Simulation summary

PtSeS (P3m1)
functional: r²SCAN+rVV10
shear modulus: 34 GPa
Young's modulus: 82 GPa

BaSrZrSnO6 (F-43m)
functional: r²SCAN+rVV10
shear modulus: 101 GPa
Young's modulus: 252 GPa

Mn₂NiPtSb₂ (#160)
functional: r2SCAN meta-GGA
shear modulus: 43 GPa
Young's modulus: 115 GPa

Pd₈Au₂Hg (#12)
functional: r2SCAN meta-GGA
shear modulus: 36 GPa
Young's modulus: 101 GPa

Gd3GaO (Pnma)
functional: r2SCAN meta-GGA
shear modulus: 35 GPa
Young's modulus: 91 GPa

MoMnAs₂ (#11)
functional: r2SCAN meta-GGA
shear modulus: 68 GPa
Young's modulus: 168 GPa

VFeCoGa (#216)
functional: r2SCAN meta-GGA
shear modulus: 110 GPa
Young's modulus: 275 GPa

BaLa2Ru (Pmmn)
functional: DFT (PBEsol)
shear modulus: 14 GPa
Young's modulus: 35 GPa

Sr₂GaSi (#38)
functional: r2SCAN meta-GGA
shear modulus: 31 GPa
Young's modulus: 73 GPa

SrPd₂In (#33)
functional: r²SCAN+rVV10
shear modulus: 26 GPa
Young's modulus: 72 GPa

Mo₃Zn₃N (#227)
functional: r2SCAN meta-GGA
shear modulus: 123 GPa
Young's modulus: 315 GPa

Y₂AsS (#166)
functional: r2SCAN meta-GGA
shear modulus: 59 GPa
Young's modulus: 144 GPa

GaSnTe (#166)
functional: r²SCAN+rVV10
shear modulus: 16 GPa
Young's modulus: 41 GPa

TaTc (#221)
functional: r2SCAN meta-GGA
shear modulus: 142 GPa
Young's modulus: 364 GPa

Pt₃S₄ (#166)
functional: r²SCAN+rVV10
shear modulus: 41 GPa
Young's modulus: 102 GPa

Rb₃NaPb₄ (#63)
functional: r²SCAN+rVV10
shear modulus: 7 GPa
Young's modulus: 18 GPa